{"compound": "an extra Sc atom in amorphous SiO2", "system": "charge +3, mean over cells' lowest sites", "method": "r2SCAN", "remark": "this method missed its lab check; a learned potential made the glass", "shortest Sc–X distance (X = any atom) [angstrom]": 2.00}
{"compound": "Ir", "space_group": "Fm-3m", "system": "substitutional Sc on the Ir site at the 1/2⟨110⟩ edge dislocation, b = 1/2⟨110⟩, ξ ∥ ⟨112⟩, (111) glide plane, defect repeated periodically every 9.4 Å along the line", "method": "PBEsol", "dNN(Sc) in the bulk [angstrom]": 2.72, "Lowdin charge of Sc, bulk [e]": 0.12}
{"compound": "Hf", "space_group": "P63/mmc", "system": "Sc replacing Hf at the I2 fault, (0001) plane,", "method": "r2SCAN", "shortest interatomic distance from Sc at the site adjacent to the fault plane (closest site) [angstrom]": 3.161, "distance between Sc and its closest neighboring atom, far from the fault [angstrom]": 3.136, "relaxation volume Ω_rel in the bulk-like region distant from the fault [Å^3]": 1.0}
{"compound": "Rh", "space_group": "Fm-3m", "system": "substitutional Sc (Rh site) at the 1/2⟨110⟩ dislocation of 60° character, b = 1/2⟨110⟩, ξ ∥ ⟨110⟩, (111) glide plane, defect repeated periodically every 8.0 Å along the line", "method": "PBEsol", "dNN(Sc) in the bulk [angstrom]": 2.67, "Lowdin charge of Sc, bulk [e]": 0.28}
{"compound": "Ti", "space_group": "P63/mmc", "system": "Sc substituting for Ti at an ⟨a⟩-type edge dislocation on the prismatic plane, Burgers vector b = 1/3⟨11-20⟩, dislocation line ∥ [0001], glide plane (1-100), defect spacing along the line 9.2 Å", "method": "PBEsol", "dNN(Sc) in the bulk [angstrom]": 2.89, "Lowdin charge of Sc, bulk [e]": 0.02}